Computed values

compound, space group, functional, ΔE_mix vs. R3̄c Ti₂O₃ and R3̄c Y₂O₃ [meV atom⁻¹], polycrystalline Poisson's ratio ν (Hill average), longitudinal sound velocity v_l (polycrystalline) [km s⁻¹], "speed of sound (shear waves, polycrystal) [km s⁻¹]", elastic-constant Debye temperature T_D [K]
YTiO3, R3c, GGA-PBEsol, 31.85, 0.317, 7.006, 3.626, 532.0
Y₃TiO₆, No. 146, GGA-PBEsol, 78.17, 0.371, 6.410, 2.904, 413.3